Calculated properties

| crystal | case | functional | remark | result |
|---|---|---|---|---|
| baddeleyite (ZrO2) | Tc(Zr), charge -1, spin 1, about C1 symmetry, nucleus: Zr with 7 O at 2.06 to 2.28 Å, 3.34 Å from the atom with the most spin | PBEsol on HSE06 geometries | - | net spin on the atom (in its Voronoi cell) 0.008 electrons |
| the first intermediate in the aqueous cleavage of the Si-N bond of Si(OSiH3)2(NH2)-NHSiH3 (a cluster model of silicon oxynitride) by F⁻ with NH4⁺ | 3 further explicit waters, etchant at 1 mol/L, its parts already together, associative path; at this point: adduct | B3LYP-D4/C-PCM | - | Si-N distance (bond to the leaving group) 1.737 Å; Si-F distance (new bond) 1.799 Å; angle between the new bond and the bond to the leaving group 89 degrees |
| gaseous Ge(NMe2)3 | name: tris(dimethylamido)germanium | binary-encounter-Bethe (BEB) theory on G0W0 levels//ωB97X-D3(BJ) | not checked against measurements | total electron-impact ionization cross section at 8 eV 0.204 Å²; total electron-impact ionization cross section at 10 eV 1.24 Å²; total electron-impact ionization cross section at 12 eV 2.57 Å²; total electron-impact ionization cross section at 15 eV 5.44 Å²; total electron-impact ionization cross section at 20 eV 12.1 Å²; total electron-impact ionization cross section at 30 eV 21.6 Å² |
| aqueous cleavage of the Ge-O bond of GeH2(GeH3)-OH (a cluster model of germanium) by OH⁻ | 3 extra explicit H2O, [etchant] = 1 M, associative pathway | PBE0-D3(BJ)/SMD//B3LYP-D4 | this method missed its lab check; the change with temperature is unreliable | log10 of the Eyring rate per bond in s⁻¹ (80 °C, 1 mol/L of etchant) 5.0 |
| Mg at the (11-24)[1-100] symmetric tilt boundary in hexagonal close-packed Ru | occupying Ru lattice sites, 1.55 solutes per nm² | DFT-r2SCAN | - | shortest Mg-Ru distance 2.79 Å; Bader charge of the Mg solute 1.59 e; expansion normal to the boundary, relative to the clean one 0.05 Å |
| luzonite-type Ga0.75Al0.25As | Li(i), atomically ordered alloy | DD-RSH-CAM | - | distance from the Li atom to its nearest neighbour, As (charge +1) 2.48 Å |
| Pd(111) slab, initially bare, with O surface coverage of 22.9 atoms per square nanometre | 0.79 nm² supercell | RPBE//r2SCAN+rVV10 | a rebuilt layer, which a real surface needn't reach; its electronic state is in doubt; r2SCAN+rVV10 missed its lab check on level shifts; r2SCAN+rVV10's magnetism here may be an artefact | work function 5.88 eV; change in work function from the unmodified surface 0.86 eV |
| zinc blende Ge0.5Si0.5 | Ca(Ge) | DD-RSH-CAM | not converged with the cell's size; a charge may not be stable | transition level above valence band (+1/0) 0.12 eV; transition level below conduction band (+1/0) 0.89 eV |
| Al,H-codoped polar orthorhombic Hf0.5Zr0.5O2 (Pca2₁) with Al on 3.12% of cation sites and H on 1.56% of anion sites | stress-free, single Zr16Hf15AlO63H special quasirandom structure, collective polarization reversal through the nonpolar tetragonal intermediate | DFT-PBEsol | the same calculation in r2SCAN+rVV10 missed its lab check; real films switch at far lower fields | intrinsic coercive field from the path's steepest slope (forward) 13.1 MV/cm; intrinsic coercive field from the path's steepest slope (backward) 10.3 MV/cm |
| initially bare Si(100), with buckled dimers (p(2×2)), after adsorbing 3.4 I per nm² | reaction I(g) → I(surface), 1.18 nm² cell | RPBE//r2SCAN+rVV10 | r2SCAN+rVV10 missed its lab check on metals | mean reaction energy (from zero up to this coverage) -2.51 eV |
| Cl on O's site in amorphous In-Ga-Zn oxide (In:Ga:Zn = 2:3:1) | at an O site originally bonded to Ga at 1.88 Å, Ga at 2.02 Å, Zn at 2.12 Å, In at 2.22 Å | HISS | a learned potential made the glass; not checked against measurements; one site in one model; one of its charges may have a lower form; includes a lasting rearrangement of the glass | transition level below conduction band (+1/-1) -0.63 eV |
| adsorbed Al(CH3)3 splitting into adsorbed Al(CH3)2 and adsorbed CH3 on the Al-terminated (110) facet of Al3Ti, precovered with 3.6 CH3CH(CH3)O nm⁻² | supercell area of 1.4 nm² | harmonic transition-state theory on RPBE//rev-vdW-DF2 | the saddle has no imaginary mode on a rigid slab; the layer rearranges into a higher form than its reference, and a lower one may exist | log10 of the reaction probability per collision from the gas (300 °C, if the layer doesn't block it) -26.1 |